Calculated properties

## reaction ScCp3(g) + 5/2 [AlCl3]2(g) + 8 H2(g) → Al3Sc(s) + 2 AlCp(g) + CpH(g) + 15 HCl(g)
ωB97M-V with measured sublimation enthalpies and rev-vdW-DF2's formation energy of the solid results
remark: this method missed its lab check
ΔH_r at 298 K: 21.69 eV

## reaction Ru(cymene)(tmm)(g) + 7/2 chd(g) → Ru(s) + 35/6 C6H6(g) + 13/2 H2(g), chd: 1,3-cyclohexadiene, cymene: p-cymene, tmm: trimethylenemethane
ωB97M-V with measured sublimation enthalpies results
remark: this method missed its lab check
ΔH_r at 298 K: -0.97 eV

## reaction Ni(dmap)2(g) + 2 SiH4(g) → NiSi2(s) + 2 CH3CHCHN(CH3)CH3(g) + 3 H2(g) + 2 H2O(g), dmap: 1-dimethylamino-2-propoxide
CCSD(T) with measured sublimation enthalpies and rev-vdW-DF2's formation energy of the solid results
ΔH_r at 298 K: -0.87 eV

## rhodium growth reaction RhF6(gas) + 3/4 Si2H6(gas) → Rh(solid) + 3/2 SiF4(gas) + 9/4 H2(gas)
ωB97M(2) with measured sublimation enthalpies results
remark: the same calculation in ωB97M-V missed its lab check
ΔH_r at 298 K: -17.90 eV

## the reaction 7 Al(CH3CH(CH2)CH3)3(g) + TiF4(g) → Al3Ti(s) + 4 Al(CH3CH(CH2)CH3)2F(g) + 13 CH3C(CH2)CH3(g) + 13/2 H2(g)
ωB97M-V with measured sublimation enthalpies and rev-vdW-DF2's formation energy of the solid results
remark: this method missed its lab check
ΔH_r at 298 K: 6.59 eV

## the reaction 6 Al(CH3CH(CH2)CH3)3(g) + Ru(CO)4(g) → RuAl6(s) + 9 CH3CH(CH3)CH3(g) + 9 CH3C(CH2)CH3(g) + 4 CO(g)
ωB97M(2) with measured sublimation enthalpies and rev-vdW-DF2's formation energy of the solid results
remark: the same calculation in ωB97M-V missed its lab check
ΔH_r at 298 K: -0.64 eV

## reaction 3 MoO2I2(g) → Mo(s) + 2 MoOI3(g) + 2 O2(g)
ωB97M-V with measured sublimation enthalpies results
remark: this method missed its lab check
ΔH_r at 298 K: 7.72 eV

## reaction of gaseous TiCl4 with 4 SiH3CH3(g) to give solid TiSi2, 2 SiCl2(g), 4 H2(g) and 4 CH4(g)
ωB97M(2) with measured sublimation enthalpies and rev-vdW-DF2's formation energy of the solid results
remark: the same calculation in ωB97M-V missed its lab check
ΔH_r at 298 K: 1.21 eV

## reaction Ir(C2H4)2Cp(g) + 2 Al(C2H5)3(g) → IrAl(s) + Al(C2H5)2Cp(g) + 5 C2H4(g) + C2H6(g) + H2(g)
ωB97M(2) with measured sublimation enthalpies and rev-vdW-DF2's formation energy of the solid results
remark: the same calculation in ωB97M-V missed its lab check
ΔH_r at 298 K: 0.51 eV

## reaction 3 MoF6(g) + 7 SiH3CH3(g) → Mo3Si(s) + 6 SiF3CH3(g) + 10 H2(g) + CH4(g)
CCSD(T) with measured sublimation enthalpies and rev-vdW-DF2's formation energy of the solid results
ΔH_r at 298 K: -30.88 eV

## the reaction MoCl4(g) + 6 SiH2Cl2(g) → MoSi2(s) + 4 SiCl4(g) + 6 H2(g)
ωB97M(2) with measured sublimation enthalpies and rev-vdW-DF2's formation energy of the solid results
remark: the same calculation in ωB97M-V missed its lab check
ΔH_r at 298 K: -5.30 eV

## reaction Co(acac)2(g) + 2 SiH3Cl(g) → CoSi2(s) + 3 C2H2(g) + 4 CO(g) + 6 H2(g) + 2 HCl(g), acac: acetylacetonate
ωB97M(2) with measured sublimation enthalpies and rev-vdW-DF2's formation energy of the solid results
remark: the same calculation in ωB97M-V missed its lab check
ΔH_r at 298 K: 10.47 eV